Computed values

1. CaCdMg$_{2}$Se$_{4}$ (Cm): PBEsol (remark: without LO-TO splitting) highest optical phonon frequency at Γ 287 cm^-1
2. MnCoPtNi (Pmmm): SevenNet-0 (machine-learned potential) K$_{0}$ 104 GPa
3. InSbSe$_{2}$Te (R3m), under biaxial strain of +1% in the (0001) plane: HSE06@PBE (remark: doubtful: the step to a band edge, which was taken from another method's bands, may not hold here) calculated direct band gap 0.418 eV
4. chalcopyrite CGSe, pressure: 3 GPa: PBE lowest zone-center optical phonon frequency (negative if imaginary) 58.31 cm^-1
5. Hf$_{8}$C$_{3}$N$_{3}$ (C2/m), under biaxial strain of -2% in the (001) plane: r2SCAN density of states N(E) averaged over approximately E$_{F}$ ± 0.4 eV 0.410 states/eV per atom, strain energy per atom 13.94 meV per atom, average in-plane stress (σ$_{xx}$ + σ$_{yy}$)/2 (tensile > 0) -8.727 GPa
6. Cd$_{4}$TeS$_{3}$ (P-43m), +0.8% [111] uniaxial strain: PET-MAD-S 1.6+D3(BJ) (machine-learned potential) (remark: without LO-TO splitting) highest optical phonon frequency at Γ 272 cm^-1
7. PdFeMn (P3m1): PBE (remark: not the ground state) total magnetic moment per atom 2.3 μ_B/atom
8. GeBiGaTe4 (I-4m2), on the lattice of GeBiSbTe4: LDA calculated E$_{gap}$ 0.0 eV